Formula; Case; Theory; Remark; Mean length of the stretching bonds [Å]
hydroxylated α-cristobalite SiO2(101) (single silanols, 4.9 OH/nm²); band of the Si-O stretch of OH bonded to Si and Zr (one mode per cell) at the reacting site after the step Zr-O-H* + Hf(NMe2)4 → Zr-O-Hf(NMe2)3* + HNMe2 (earlier: ZrCl4 binds at O-H and loses Cl as HCl, then H2O replaces the grafted group's Cl with OH, releasing HCl (three times)), cell area 1.6 nm²; rev-vdW-DF2; the product may have lower forms; 1.677